Computed values

We ran r2SCAN+D3(BJ) on C20Br14N4 (No. 2) (at 3 GPa) and found that its electron effective mass is 1.49 m_e.